Computed values

tetragonal Sc4TiCd5 [#123], +1% equibiaxial strain in (110), other strain components zero by HSE06 -> density of states within about 0.2 eV of the Fermi level 0.538 states/eV per atom, spin polarisation near the Fermi level -5.03 %, largest spin moment on one atom 1.195 μB
orthorhombic W4Nb3ReSn4 [#38] by HSE06 -> density of states within about 0.4 eV of the Fermi level 0.418 states/eV per atom
tetragonal Ba2MgS2Br2 [#139], +2.4% isotropic strain within the (001) plane by SevenNet-0 (machine-learned potential) -> energy relative to the unstrained cell 7.443 meV/atom, mean in-plane stress, positive in tension 1.557 GPa
trigonal NbMoSiC3 [#156], ordering with P3m1 symmetry, 21% of pairs unlike by HSE06 (remark: doubtful: it includes the strain energy of another functional's geometry) -> energy relative to the P3m1 order with 14% unlike pairs 19.77 meV/atom